Computed values

substitutional Si on the C site near the SiO2/4H-SiC(11-20) interface, at a depth of 6.8 Å in the 4H-SiC from interface 2, site bound to 4 Si by DFT-r2SCAN (remark: one site in one model; shallow levels aren't counted) => favoured charge state with the Fermi energy at the 4H-SiC VBM 1 e, equilibrium defect charge with E_F aligned to the bottom of the conduction band of 4H-SiC 0.00 e
elementary step CH2CNCH* + O* → CHCNCH* + OH* on Ir(111) by optB88-vdW//rev-vdW-DF2 (remark: not checked against measurements) => energy change of the surface reaction, each species adsorbed on its own 0.08 eV
the gas-phase dissociative ionization e⁻ + AlCl2(NSi2H6) → AlCl(NSi2H6)⁺ (rearranged) + Cl + 2 e⁻ by ωB97M-V//ωB97X-D3(BJ) (remark: not checked against measurements) => 0 K thermochemical threshold energy 11.86 eV
non-crystalline SiO2 with 4.1 surface OH groups per square nanometer, reaction [C4H12NSi]* + Ru(dmbd)(CO)3 → [C4H12NSi]Ru(dmbd)(CO)2* + CO (Ru(dmbd)(CO)3 = tricarbonyl(2,3-dimethylbutadiene)ruthenium) at a full inhibitor layer of bis(dimethylamino)dimethylsilane (bound by SiMe2(NMe2)2 + H* → SiC4H12N* + C2H7N; 2.1 per nm²), less one molecule per cell,, supercell area of 1.45 nm² by HSE06-D3(BJ)//r2SCAN+rVV10 (remark: not checked against measurements; one patch of a glass that a learned potential made; the reference layer relaxed to a lower form; the slab has a lower form) => reaction energy before product desorption, relative to the separated reactants 0.75 eV, ΔE_rxn (separated reactants → separated products) 0.95 eV
molybdenum (space group Im-3m), substitutional Os (Mo site) at the 1/2⟨111⟩ dislocation of edge character, b = 1/2⟨111⟩, line direction ⟨112⟩, slip plane (110), defect spacing of 7.7 Å along the line by RPBE on PBEsol geometries (remark: the same calculation in r2SCAN missed its lab check in other metals) => segregation energy to the dislocation, sign chosen so that positive means attraction 0.74 eV
non-crystalline Al2O3 with 7.2 surface OH groups per square nanometer, butanoic acid adsorbed, A = 1.11 nm², P = 10 Pa by transition-state theory on r2SCAN+rVV10 (remark: not checked against measurements; one patch of a glass that a learned potential made; the slab has a lower form) => base-10 logarithm of the equilibrium fractional coverage of the intact adsorbate at 250 °C, without reactions -0.3
amorphous HfO2 with 6.7 OH per nm², reaction O-[C6H11]* + MoCl5 → O-MoCl4* + [C6H11]Cl at a full inhibitor layer of 3-hexyne (bound by hexyne + H* → C6H11*; 2.5 per nm²), less one molecule per cell,, 1.19 nm² cell by r2SCAN+rVV10 (remark: one patch of a glass that a learned potential made) => C–Cl distance of the forming or breaking bond in the activated complex 3.11 Å, Mo–O distance of the forming or breaking bond in the activated complex 1.85 Å, C–O distance of the forming or breaking bond in the activated complex 2.21 Å, Mo–Cl distance of the forming or breaking bond in the activated complex 2.34 Å
Rh(111) with a terrace Br coverage of 1.0 nm⁻², etch step *RhBr + *Br → RhBr2(g) (the Rh is an adatom, and takes Br from the terrace), cell area 0.99 nm² by rev-vdW-DF2//r2SCAN+rVV10 (remark: not checked against measurements; its electronic state is in doubt; r2SCAN+rVV10's magnetism here may be an artefact) => surface reaction energy before product desorption -0.23 eV
reaction CH2C(C)CH2* → CH2C(C)CH* + H* on Al-terminated RuAl(100) precovered with 1.9 tmm per nm², 1.07 nm² cell, tmm: trimethylenemethane by r2SCAN+rVV10//rev-vdW-DF2 (remark: not checked against measurements) => energy change of the surface reaction, each species adsorbed on its own 1.59 eV
clean Si(001)-2×1, reaction NH3(g) → NH2* + H* (dissociative adsorption; NH2 goes to the Si atom and H to the Ge atom) at neighbouring atoms of two dimers in one row (bare Si and bare Ge), 2.36 nm² cell by transition-state theory on HSE06-D3(BJ)//r2SCAN+rVV10 (remark: r2SCAN+rVV10 missed its lab check on barriers; a state with two lone dangling bonds may have a lower, spin-polarized form) => log10(rate/s⁻¹) per free site from the gas at 1 Torr, 600 °C 4.3, log10(rate/s⁻¹) per free site from the gas at 1 Torr, 800 °C 3.9, log10(rate/s⁻¹) per free site from the gas at 1 Torr, 1000 °C 3.7
PdCd (space group P4/mmm) by RPBE (remark: not checked against measurements) => dimensionless electron–phonon coupling λ_el-ph 0.144, transport electron-phonon coupling constant λ_tr along a 0.156, λ_tr along the c axis 0.143, ω_log 10.7 meV
reaction RhH(PF3)4* → RhH(PF3)3* + PF3* on Si-terminated MnP-type RhSi(011) (axes b < a < c) precovered with 5.1 I per nm², A = 1.58 nm² by harmonic transition-state theory on RPBE//rev-vdW-DF2 (remark: the layer rearranges into a higher form than its reference, and a lower one may exist; the search may have missed a lower arrangement of the layer; may be too fast, as any rise to the separated fragments isn't counted) => log₁₀ of the reaction probability per gas-surface collision at 300 °C, without blocking by the layer -28.7
monoclinic (P21/c) ZrO2 with Ce on 12.5% of the cation sites, clamped to the polar phase's (001) plane at 0% biaxial strain, in its own lowest orientation, one quasi-random Zr28Ce4O64 cell by r2SCAN+rVV10 => effective coordination number (ECN) of Ce 6.7, mean bond length of cerium atoms 2.255 Å, effective coordination number (ECN) of Zr 6.7, mean bond length of zirconium atoms 2.146 Å, effective coordination number (ECN) of O 3.4, mean bond length of oxygen atoms 2.156 Å
interstitial O at the asymmetric 104° grain boundary (2 -3 5)/(-1 0 -1) in MnP-type NiSi, site ranked 49 of 156 from the most stable by a learned potential, 0.79 solute atoms per nm² by r2SCAN + Landauer transport (remark: this method missed its lab check on pure metals' clean boundaries; may depend on the cell's size; may not be converged) => excess specific resistance relative to the clean boundary 0.090 fΩ m², area-normalized resistance 2.02 fΩ m², ⟨R⟩ for electrons impinging from the (2 -3 5) grain 53.1 %, ⟨R⟩ for electrons impinging from the (-1 0 -1) grain 56.6 %, conductance per area from the Landauer formula 0.2709 ×10¹⁵ S/m²
gaseous CCl3Br, name: bromotrichloromethane by ωB97M-V//ωB97X-D3(BJ) => Br 4p character of the orbital vacated on vertical ionization 74 %, Cl 3p character of the orbital vacated on vertical ionization 26 %, RMS radius of the vertically ionized orbital 1.8 Å
cleavage of the Ga–P bond by HF in water for the Ga(OH)2(H2O)-PH2 cluster model of GaP, explicit solvation by 4 further H2O, 1 mol dm⁻³ etchant, mechanism in which the metal first coordinates the new ligand by PBE0-D3(BJ)/SMD//B3LYP-D4 (remark: this method missed its lab check; the metal has fewer neighbors than in many solids, so may react far more easily than its film; the metal may hold too few waters; ωB97M-V's barriers on metals are below measured ones) => overall free-energy barrier ΔG‡ (25 °C, largest climb from the reactants or any earlier minimum, even an off-pathway one) 72.8 kJ/mol, log10 of the Eyring rate constant per bond (s⁻¹) at 25 °C and 1 M etchant 0.0
F-doped silicon oxide (SiOF) with 7 at.% F (amorphous Si36F8O68 model), reaction Si-F + H2O → Si-OH + HF of one molecule with one Si-F bond, single representative bond, r = 1.58 Å, attacked Si: r(Si-F) = 1.58 Å, r(Si-O) = 1.60/1.60/1.63 Å, leaving F: bound to 1 Si by r2SCAN+rVV10 (remark: barely checked against measurements; the glass is a bond-switching model; probably about 0.2 eV too low, to judge by coupled cluster on molecules) => energy of the transition state with respect to the separated reactants (free molecule and glass) 0.89 eV, activation energy relative to the molecule's lowest-energy state next to the bond 1.40 eV
abstraction reaction IrH(CO)4 + H → Ir(CO)4 + H2 in the gas phase by ωB97X-D3(BJ) => Hirshfeld charge of Ir in the first product -0.04 e, length of the new H-H bond in the second product 0.76 Å, bond order (Mayer) of the H-H bond created in the second product 1.00
the gas-phase dissociative electron attachment e⁻ + AlH(SiMe3) → AlH⁻ + SiMe3 by CCSD(T)//ωB97X-D3(BJ) (remark: not checked against measurements) => 0 K thermochemical threshold energy 1.29 eV
Ag/WC(0001) (W-terminated, clean), single adatom, before reaction with the surface by r2SCAN+rVV10 (remark: this method missed its lab check) => E_b = E_slab + E_atom − E_slab+atom 3.11 eV
amorphous organosilicate dielectric (SiCOH) averaging 0.33 methyl groups per silicon atom (simulated as Si30C10O55H30), reaction Si-CH3 + HF → Si-F + CH4 of one molecule with one Si-CH3 bond, 1.83 Å bond selected for a low-energy activated complex, first shell of 3 O and 1 C for the attacked Si, 3 H and 1 Si for the leaving C, Si–C–neighbor angles 109°, 111°, 113° by rev-vdW-DF2 on r2SCAN+rVV10 geometries (remark: barely checked against measurements; the glass is a bond-switching model; probably about 0.2 eV too low, to judge by coupled cluster on molecules) => energy of the transition state with respect to the separated reactants (free molecule and glass) 1.28 eV, activation energy relative to the molecule's lowest-energy state next to the bond 1.56 eV
Cl-covered Si(001)-2×1 with rebonded SB steps, reaction PH3(g) + Cl* → PH2* + HCl(g) (exchange with a surface group; the two bonds swap partners) at a surface Si atom that is rebonded to a step, 4.73 nm² cell by HSE06-D3(BJ)//r2SCAN+rVV10 (remark: not checked against measurements; a higher saddle may lie on the way; the saddle covers only a later part of the step) => activation energy from the adsorbed state 0.94 eV, energy of the transition state above the separated reactants 0.56 eV, E_a,rev (from adsorbed products) 0.13 eV
InGaZnO4 (amorphous), In atom (with a share of the trapped electrons; neighbours O at 2.09, 2.13 and 2.17 Å; nearest metal Ga at 2.73 Å; 1.41 Å from the defect) at an O vacancy (charge 0; the missing O was bonded to 2 In and 1 Ga; nearest metals In at 1.4 Å, Ga at 1.7 Å, In at 2.2 Å, Ga at 3.7 Å and Ga at 3.7 Å) by HSE06 on r2SCAN geometries (remark: such values missed their lab check, which had only other elements; a learned potential made the glass) => ¹¹⁵In NQCC (C_Q) -211 MHz, electric-field-gradient (EFG) asymmetry η 0.62
2H-molybdenum disulfide, silicon dopant on a molybdenum site (Si(Mo)), chemical potentials referenced to the elemental phases by r2SCAN+rVV10 with HSE06 band edges (remark: not checked against measurements) => E_form (E_F at midgap) 3.95 eV, favored charge state for the Fermi level at the gap center -1 e